aqueous ring-opening hydrolysis of Si(NH2)2NH(SiH2NH)3 (a cluster representing silicon nitride) via H3PO4-assisted Si–N cleavage at Si(NH2)2-NH, plus 3 explicit H2O, etchant conc. 1 M, proceeding associatively | PBE0-D3(BJ)/SMD//B3LYP-D4 (remark: this method missed its lab check) | free energy of adduct intermediate IM3 with respect to the isolated reactants at 25 °C -20.5 kJ/mol | free energy of the adduct INT4 relative to the isolated reactants at 25 °C -30.5 kJ/mol | free-energy difference at 25 °C (fifth transition state, with Si–O cleavage, minus separated reactants) 2.6 kJ/mol | Gibbs free energy at 25 °C of adduct intermediate Int5 referenced to the infinitely separated reactants -59.7 kJ/mol | free energy of the sixth TS referenced to infinitely separated reactants (H transfer) at 25 °C -37.6 kJ/mol | G_rel of intermediate 6 (adduct, 25 °C, zero at isolated reactants) -41.7 kJ/mol
H3PO4-mediated Zr–O bond scission in the ZrO2 model cluster Zr(OH)3-OZr(OH)3 in water, 1 M etchant, 2 more waters treated explicitly, bond from the metal to the incoming group forms first | PBE0-D3(BJ)/SMD//B3LYP-D4 (remark: this method missed its lab check; includes the metal's uptake of water; the metal may hold too few waters; forms with a further bridge, which can be much lower, were left out) | Gibbs energy ΔG at 25 °C of the third intermediate referenced to the separated reactants (uncleaved bond, new ligand other than water at the metal centre) -116.2 kJ/mol | ΔG(TS4) vs. separated reactants (Zr–O cleavage, 25 °C) -73.8 kJ/mol | ΔG(separated reactants → product complex) at 25 °C -78.7 kJ/mol
attack of HF2⁻, accompanied by NH4⁺, that cleaves the Si–N bond of Si(CH3)(NH2)2-NHSiH3 (a molecular model of SiCN) in water, with 3 extra water molecules treated explicitly, 1 mol L⁻¹ preassembled etchant, via an associative pathway | ωB97M-V/SMD//B3LYP-D4 (remark: this method missed its lab check) | free energy of adduct intermediate IM3 with respect to the isolated reactants at 25 °C -37.1 kJ/mol | G(TS4) − G(separated reactants) for H transfer at 25 °C -12.9 kJ/mol | free energy of the adduct INT4 relative to the isolated reactants at 25 °C -13.0 kJ/mol | free energy of the fifth transition state (hydrogen transfer) with respect to the isolated reactants at 25 °C 2.1 kJ/mol | Gibbs free energy at 25 °C of adduct intermediate Int5 referenced to the infinitely separated reactants -5.4 kJ/mol | ΔG‡ of the Si-N bond-breaking transition state TS6 with respect to the separated reactants at 25 °C -3.8 kJ/mol
the aqueous cleavage of the Ge-O bond of GeF3-OSi(OH)3 (a cluster model of a silicate of Ge) by water, 3 further explicit waters, in pure water, associative path | PBE0-D3(BJ)/SMD//B3LYP-D4 (remark: this method missed its lab check) | free energy of adduct intermediate IM3 with respect to the isolated reactants at 25 °C -30.3 kJ/mol | free energy of the adduct INT4 relative to the isolated reactants at 25 °C -13.6 kJ/mol | fifth transition-state Gibbs energy relative to separated reactants, Ge–O bond breaking and H transfer at 25 °C -7.2 kJ/mol | ΔG(separated reactants → product complex) at 25 °C -32.2 kJ/mol
F⁻-mediated splitting of Si(OH)3-N(CH3)SiH3 (SiCN model cluster) at its Si–N bond under aqueous conditions, plus 3 explicit H2O, etchant conc. 1 M, proceeding associatively | ωB97M-V/SMD//B3LYP-D4 (remark: this method missed its lab check) | free energy of adduct intermediate IM3 with respect to the isolated reactants at 25 °C 35.7 kJ/mol | ΔG(TS4) vs. separated reactants (Si–N cleavage, 25 °C) 38.4 kJ/mol | ΔG(separated reactants → product complex) at 25 °C -6.8 kJ/mol
cleavage of the Ta–O bond by aqueous HF2⁻ in the TaO(OH)2-OTaO(OH)2 cluster model of Ta2O5, 1 M etchant, 3 more waters treated explicitly, bond from the metal to the incoming group forms first | r²SCAN-D4/SMD//B3LYP-D4 (remark: this method missed its lab check; includes the metal's uptake of water; the metal may hold too few waters; forms with a further bridge, which can be much lower, were left out) | Gibbs energy ΔG at 25 °C of the third intermediate referenced to the separated reactants (uncleaved bond, new ligand other than water at the metal centre) -155.3 kJ/mol | Gibbs free energy of the fourth transition state (2 H transfers) relative to the separated reactants at 25 °C -112.1 kJ/mol | Gibbs energy of the fourth intermediate relative to the separated reactants, with the bond whole and a new group other than water on the metal, 25 °C -129.4 kJ/mol | free-energy difference at 25 °C (fifth transition state, with Ta–O cleavage, minus separated reactants) -94.5 kJ/mol | ΔG(separated reactants → product complex) at 25 °C -130.4 kJ/mol